Simulation summary

LuSeF in #129 by DFT (PBEsol) -> volume per atom 16.4 Å³ per atom
Hf4RuAlC2 in #187 by PET-OMat-S (machine-learned potential) -> bulk modulus K 152 GPa
CaAlF6 in Fm-3m by DFT (r2SCAN) -> length of lattice vector a 8.072 angstrom, mass density 2.287 g/cm3, mean distance to the closest neighbouring atom 1.848 angstrom
TiHfCr4 in #216 by hybrid DFT (HSE06) -> near-Fermi-level density of states (DOS, window half-width ≈ 0.2 eV) 0.355 states/eV per atom, VRH shear modulus G 72.93 GPa, Hill-averaged Young's modulus 197.1 GPa, elastic constant C11 292.4 GPa, elastic constant C12 185.4 GPa, elastic constant C44 89.74 GPa